Task: estimate the rev-vdW-DF2 result for O-doped Ru(10-11) (one substitutional dopant, site 0.3 Å below the surface) (O relaxes off the site) (remark: metastable, as the impurity lies lower away from the site).
Answer: Δz of O from the topmost clean-surface atoms (positive outward) 0.82 angstrom, off-centre displacement of the oxygen atom 2.28 angstrom, shortest O–Ru distance 2.00 angstrom, Bader effective charge of O -0.87 e and largest shift in a host atom's position 0.13 angstrom

Q: What does rev-vdW-DF2 give for O in place of one Rh atom in the top plane of the stepped Rh(211) surface (O relaxes off the site)?
A: The Δz of O from the topmost clean-surface atoms (positive outward) is 0.88 angstrom, the off-centre displacement of the oxygen atom is 2.13 angstrom, the shortest O–Rh distance is 1.87 angstrom, the Bader effective charge of O is -0.70 e and the largest shift in a host atom's position is 0.13 angstrom.

Task: estimate the rev-vdW-DF2 result for O_Si in NiSi(010) (Ni/Si-terminated, site depth 3.3 Å) (axes b < a < c, O relaxes off the site).
Answer: Δz of O from the topmost clean-surface atoms (positive outward) -3.42 angstrom, off-centre displacement of the oxygen atom 0.86 angstrom, shortest O–Si distance 1.83 angstrom, shortest O–Ni distance 2.01 angstrom, Bader effective charge of O -1.42 e and largest shift in a host atom's position 0.38 angstrom

Q: What does rev-vdW-DF2 give for O in place of one Si atom 0.5 Å below the Si-terminated tetragonal MoSi2(112) surface (O relaxes off the site)?
A: The Δz of O from the topmost clean-surface atoms (positive outward) is 0.73 angstrom, the off-centre displacement of the oxygen atom is 1.55 angstrom, the shortest O–Si distance is 1.70 angstrom, the Bader effective charge of O is -1.57 e and the largest shift in a host atom's position is 1.03 angstrom.